Formula	Symmetry	Theory	Drude plasma frequency [eV]
HfBCl	P-3m1	r²SCAN+rVV10, from the optical spectrum	3.56